| Formula | Symmetry | System | Theory | Remark | Result | experimental value |
|---|---|---|---|---|---|---|
| PbSeO3 | - | nanosheet, -1.5% biaxial strain in its plane | DFT (PBE) | - | electron affinity 1.8 eV | - |
| Zn4SSe2Te | P3m1 | - | PBE0 | - | computed smallest direct gap 2.124 eV | - |
| WIrO4 | Cmmm | - | DFT-LDA | - | volume 11 Å³ per atom | - |
| Al4TeSe2S | - | nanosheet, +4% uniaxial strain in its plane, at right angles to a shortest lattice vector | PBEsol+D3 | - | computed smallest direct gap 1.558 eV | - |
| Ca5Cl2Br8 | P4/n | - | DFT (PBE) | - | computed band gap 4.3 eV | - |
| SnGe5C2 | P3m1 | - | r2SCAN meta-GGA | - | density of states within about 0.4 eV of the Fermi level 0.156 states/eV per atom | - |
| TlAlAs2 | P4/mmm | at 3 GPa | PBE+D3(BJ) | doubtful | density of states within about 0.2 eV of the Fermi level 0.366 states/eV per atom | - |
| Hf2SnSiO8 | Cmm2 | - | DFT (PBE) | - | bulk modulus 211 GPa | - |
| GeIn2S2Te2 | - | nanosheet | DFT-LDA | - | mean distance to the nearest neighbour 2.666 Å; height between the outermost atoms 9.765 Å; lattice constant a 3.920 Å; mean distance from the In site to its 3 nearest neighbours 2.570 Å | - |
| Ge2TeSe | - | nanosheet | rSCAN | - | computed smallest direct gap 0.993 eV | - |
| TiCoPt2Al2 | Amm2 | - | DFT (PBE) | - | magnetic moment 0.0 μB per atom | - |
| Zr3N2O3 | Cmc21 | +1.5% biaxial strain in the (001) plane | DFT (PBEsol) | - | computed band gap 2.7 eV | - |
| Ag11CuSn4 | Pmm2 | +2.4% biaxial strain in the (001) plane | revTPSS | - | computed band gap 0.0 eV | - |
| GaSBr | Pmmn | - | r2SCAN meta-GGA | doubtful: it includes the strain energy of another functional's geometry | formation energy -0.8 eV per atom | - |
| PbZrO3 | I4/m | on the lattice of PbTiO3 | mBJ | - | electron effective mass 0.41 electron masses | - |
| berlinite (AlPO4) | P3121 | - | HSE06@PBE | - | computed band gap 7.6 eV | AlPO4 (phase not stated): optical gap 8.1 eV |
| CaMgS2 | R-3m | on the lattice of SrMgS2 | DFT (PBEsol) | - | computed band gap 2.8 eV | - |
| LiSbSe2 | - | nanosheet, +2% biaxial strain in its plane | DFT (PBEsol) | doubtful | work function 4.8 eV | - |
| Pb2SSe | R-3m | - | DFT (PBE) | - | formation energy -0.6 eV per atom | - |
| GeSb2Te4 | - | nanosheet, -1% uniaxial strain in its plane, at right angles to a shortest lattice vector | rSCAN | doubtful | electron affinity 4.2 eV | - |
| AuNi2 | I4/mmm | - | DFT (PBEsol) | - | formation energy 0.1 eV per atom | - |
| Cd3Se2Te | Cmc21 | -2.4% uniaxial strain along [100] | r2SCAN meta-GGA | - | lowest optical phonon at the zone centre (negative if imaginary) 30.84 cm⁻¹ | - |
| BiSc3SeTe5 | Cm | - | DFT-LDA | - | volume 28 Å³ per atom | - |
| SiCl3 | C2/m | +4.5% shear strain between [010] and [100] | rev-vdW-DF2 | - | energy relative to the unstrained cell 1.149 meV/atom; shear stress 0.289 GPa | - |
| Pb4CGe3 | Amm2 | - | DFT-LDA | - | density of states within about 0.2 eV of the Fermi level 0.214 states/eV per atom; shear modulus (Hill average) 25.39 GPa; Young's modulus (Hill average) 65.88 GPa; Poisson's ratio (Hill average) 0.297; longitudinal speed of sound in a polycrystal 3.231 km/s; transverse speed of sound in a polycrystal 1.735 km/s | - |
| Al2PAs | P3m1 | - | r2SCAN meta-GGA | - | formation energy -0.7 eV per atom | - |
| GeSc2SeTe3 | Imm2 | -0.75% uniaxial strain along [001] | TPSS | - | computed smallest direct gap 0.267 eV | - |
| GeSi2N4 | Cc | +2% biaxial strain in the (001) plane, other dimensions held | PBEsol+D3(BJ) | doubtful | hole mass (harmonic mean over directions) 1.281 m_e | - |
| ZrSiO4 | Pmn2_1 | - | r2SCAN meta-GGA | - | hole mass (harmonic mean over directions) 1.845 m_e | - |
| AlB7As8 | Imm2 | - | PBE+D3(BJ) | - | formation energy 0.5 eV per atom | - |
| CdIn2Se4 | Fmm2 | - | DFT (PBEsol) | - | density 5.572 g/cm³; mean distance to the nearest neighbour 2.614 Å | CdIn2Se4 (tetragonal pseudocubic, P-42m): density 5.54 g/cm³ |
| Li2Cd5 | P4/mbm | - | PET-OMAD-S (machine-learned potential) | - | formation energy -0.1 eV per atom | - |